First-principles data

Crystal, Symmetry, Case, Theory, "(S²σ)_max for hole doping (CRTA, τ = 10 fs, T = 600 K) [μW/(cm K²)]", Best-axis power factor S²σ at optimal hole doping at 600 K for a relaxation time of 10 fs [μW/(cm K²)], Ratio of the maximum p-type power factor along the best axis to the worst-axis power factor at the same carrier concentration and 600 K, two-signed Seebeck coefficient S (T = 600 K) [μV K⁻¹]
β-PtO2, Pnnm, "temperature: 600, doping: 21", r2SCAN, 83.6, 111.1, 1.7, 125